Computed values

Compound & System & Functional & Remark & Result \\
\hline
wet-etch step in which HF in water breaks the Si-O bond of the SiO2 cluster model SiF3-OSi(OH)3 & 3 additional explicit H₂O, etchant at 1 mol L⁻¹, associative reaction path & LC-ωPBE-D3(BJ)/SMD//B3LYP-D4 & this method missed its lab check & Gibbs energy of the reactant complex relative to the separated reactants (25 °C) 20.1 kJ/mol; Gibbs energy of the first transition state relative to the separated reactants (Si-F forms and H transfer, 25 °C) 27.0 kJ/mol; Gibbs energy of the first intermediate relative to the separated reactants (adduct, 25 °C) -7.6 kJ/mol; Gibbs energy of the second transition state relative to the separated reactants (Si-O forms and H transfer, 25 °C) 23.8 kJ/mol; Gibbs energy of the second intermediate relative to the separated reactants (adduct, 25 °C) 16.3 kJ/mol; Gibbs energy of the third intermediate relative to the separated reactants (adduct, 25 °C) -4.1 kJ/mol \\
aqueous cleavage of the Si-O bond of Si(OSiH3)2(SiH3)-OSiH3 (a cluster model of silicon's native oxide) by water & associative pathway in pure water, 3 extra explicit H2O & ωB97M-V/SMD//B3LYP-D4 & this method missed its lab check & Gibbs energy of the reactant complex relative to the separated reactants (25 °C) 28.6 kJ/mol; Gibbs energy of the first transition state relative to the separated reactants (Si-O forms and 2 H transfers, 25 °C) 96.6 kJ/mol; Gibbs energy of the intermediate relative to the separated reactants (adduct, 25 °C) 80.8 kJ/mol; Gibbs energy of the product complex relative to the separated reactants (25 °C) 34.2 kJ/mol \\
oxidative attack of aqueous H2O2, together with NH3, on the Si–Ge bond of the SiGe model cluster SiH2(GeH3)-GeH3 & +3 explicit H2O, [preassociated etchant] = 1 M, stepwise oxidation & ωB97M-V/SMD//B3LYP-D4 & this method missed its lab check & Gibbs energy of the reactant complex relative to the separated reactants (25 °C) 27.5 kJ/mol; Gibbs energy of the first transition state relative to the separated reactants (Si-O forms, 25 °C) 59.0 kJ/mol; Gibbs energy of the intermediate relative to the separated reactants (adduct, 25 °C) 50.3 kJ/mol; Gibbs energy of the second transition state relative to the separated reactants (Ge-O forms, Si-Ge breaks, O-O breaks and 2 H transfers, 25 °C) 90.7 kJ/mol; Gibbs energy of the product complex relative to the separated reactants (25 °C) -388.3 kJ/mol \\
the aqueous cleavage of the Ge-Si bond of Ge(SiH3)(OH)2-SiH3 (a cluster model of SiGe) by HF2⁻ & 4 further explicit waters, etchant at 1 mol/L, direct path with no adduct & ωB97M-V/SMD//B3LYP-D4 & this method missed its lab check & Gibbs energy of the reactant complex relative to the separated reactants (25 °C) 13.3 kJ/mol; Gibbs energy of the first transition state relative to the separated reactants (Ge-F forms and Ge-Si breaks, 25 °C) 132.2 kJ/mol; Gibbs energy of the intermediate relative to the separated reactants (with the bond broken and a new group on the center, 25 °C) 124.6 kJ/mol; Gibbs energy of the second transition state relative to the separated reactants (2 H transfers, 25 °C) 133.4 kJ/mol; Gibbs energy of the product complex relative to the separated reactants (25 °C) -29.0 kJ/mol \\
the aqueous oxidation of the Si-Ge bond of Si(GeH3)3-GeH3 (a cluster model of SiGe) by peracetic acid & 3 further explicit waters, etchant at 1 mol/L, one-step oxidation & PBE0-D3(BJ)/SMD//B3LYP-D4 & this method missed its lab check & Gibbs energy of the reactant complex relative to the separated reactants (25 °C) 19.2 kJ/mol; Gibbs energy of the transition state relative to the separated reactants (Si-O forms, Ge-O forms, Si-Ge breaks, O-O breaks and H transfer, 25 °C) 118.4 kJ/mol; Gibbs energy of the product complex relative to the separated reactants (25 °C) -359.6 kJ/mol \\
aqueous oxidation of the Si-H bond of Si(OSiH3)(SiH3)2-H (a cluster model of silicon's native oxide) by H2O2 & reactants plus 3 explicit H2O, etchant conc. 1 M, multistep oxidative route & ωB97M-V/SMD//B3LYP-D4 & this method missed its lab check & Gibbs energy of the reactant complex relative to the separated reactants (25 °C) 31.0 kJ/mol; Gibbs energy of the intermediate relative to the separated reactants (adduct, 25 °C) 78.2 kJ/mol; Gibbs energy of the second transition state relative to the separated reactants (H-O forms, Si-H breaks, O-O breaks and H transfer, 25 °C) 128.6 kJ/mol; Gibbs energy of the product complex relative to the separated reactants (25 °C) -416.7 kJ/mol \\
splitting of the Si(OH)-Si bond by HF2⁻ beneath the dimer of a water-solvated nine-atom Si(100) cage with dangling bonds saturated by hydrogen & 3 additional explicit H₂O, etchant at 1 mol L⁻¹, associative reaction path & r2SCAN-D4/SMD//B3LYP-D4 & this method missed its lab check & Gibbs energy of the reactant complex relative to the separated reactants (25 °C) 14.3 kJ/mol; Gibbs energy of the first transition state relative to the separated reactants (Si-F forms and 2 H transfers, 25 °C) 40.9 kJ/mol; Gibbs energy of the first intermediate relative to the separated reactants (adduct, 25 °C) 31.1 kJ/mol; Gibbs energy of the second transition state relative to the separated reactants (Si-Si breaks, 25 °C) 56.8 kJ/mol; Gibbs energy of the second intermediate relative to the separated reactants (with the bond broken and a new group on the center, 25 °C) 46.0 kJ/mol; Gibbs energy of the third transition state relative to the separated reactants (3 H transfers, 25 °C) 40.3 kJ/mol \\
reaction of NH2OH, via its O atom, with the Ta2O5 cluster model TaO(OH)2-OTaO(OH)2 that breaks the Ta–O bond in aqueous solution & 3 additional explicit waters, etchant concentration 1 mol/L, via initial coordination of the entering group to the metal & r2SCAN-D4/SMD//B3LYP-D4 & this method missed its lab check; includes the metal's uptake of water; the metal may hold too few waters; forms with a further bridge, which can be much lower, were left out & Gibbs energy of the reactant complex relative to the separated reactants (25 °C) -64.6 kJ/mol; Gibbs energy of the first transition state relative to the separated reactants (Ta-O forms and H transfer, 25 °C) -50.3 kJ/mol; Gibbs energy of the first intermediate relative to the separated reactants (with the bond whole and a new group other than water on the metal, 25 °C) -86.2 kJ/mol; Gibbs energy of the second transition state relative to the separated reactants (H transfer, 25 °C) -72.2 kJ/mol; Gibbs energy of the second intermediate relative to the separated reactants (with the bond whole and a new group other than water on the metal, 25 °C) -63.0 kJ/mol; Gibbs energy of the third transition state relative to the separated reactants (Ta-O breaks, 25 °C) -34.2 kJ/mol \\
the aqueous cleavage of the Si-O bond of Si(CH3)2(OH)-OH (a cluster model of a low-k organosilicate) by H3PO4 & 3 further explicit waters, etchant at 1 mol/L, direct path with no adduct & PBE0-D3(BJ)/SMD//B3LYP-D4 & this method missed its lab check & Gibbs energy of the reactant complex relative to the separated reactants (25 °C) 6.1 kJ/mol; Gibbs energy of the transition state relative to the separated reactants (Si-O forms, Si-O breaks and 2 H transfers, 25 °C) 89.8 kJ/mol; Gibbs energy of the product complex relative to the separated reactants (25 °C) -3.7 kJ/mol \\
aqueous Si(SiH3)3–Cl + F⁻ reaction (Si–Cl scission, cluster model of Si after halogen etching) & 6 additional explicit H₂O, etchant at 1 mol L⁻¹, associative reaction path & ωB97M-V/C-PCM//B3LYP-D4 & this method missed its lab check & Gibbs energy of the reactant complex relative to the separated reactants (25 °C) 19.9 kJ/mol; Gibbs energy of the intermediate relative to the separated reactants (adduct, 25 °C) -32.1 kJ/mol; Gibbs energy of the product complex relative to the separated reactants (25 °C) -42.2 kJ/mol \\
the aqueous cleavage of the Si-H bond of Si(OSiH3)(SiH3)2-H (a cluster model of silicon's native oxide) by F⁻ & 3 further explicit waters, etchant at 1 mol/L, associative path & ωB97M-V/C-PCM//B3LYP-D4 & this method missed its lab check & Gibbs energy of the reactant complex relative to the separated reactants (25 °C) 24.5 kJ/mol; Gibbs energy of the intermediate relative to the separated reactants (adduct, 25 °C) 24.7 kJ/mol; Gibbs energy of the second transition state relative to the separated reactants (Si-H breaks and H transfer, 25 °C) 89.1 kJ/mol; Gibbs energy of the product complex relative to the separated reactants (25 °C) -56.1 kJ/mol \\
the aqueous cleavage of the Si-Br bond of Si(SiH3)3-Br (a cluster model of silicon after a halogen's etch) by water (helped by HF) & 3 further explicit waters, etchant at 1 mol/L, associative path & LC-ωPBE-D3(BJ)/SMD//B3LYP-D4 & this method missed its lab check & Gibbs energy of the reactant complex relative to the separated reactants (25 °C) 30.9 kJ/mol; Gibbs energy of the intermediate relative to the separated reactants (adduct, 25 °C) 28.8 kJ/mol; Gibbs energy of the product complex relative to the separated reactants (25 °C) 17.6 kJ/mol \\